Computed values

formula & symmetry & case & method & remark & Hf-177 isotropic HFCC [MHz] & ¹⁷⁷Hf dipolar HFC A_dip (A∥ = A_iso + 2A_dip) [MHz] \\
\hline
HfO2 (hafnium oxide) & Pca2_1, #29 & In on the Hf site (In_Hf), charge 0, spin 1/2, about C1 symmetry, nucleus: Hf with 7 O at 2.05 to 2.20 Å, 2.14 Å from the atom with the most spin & HSE06 & a lower, rearranged state exists; the electron may be partly the host's own; the isotropic part lacks core polarization & -10.5 & -0.31 \\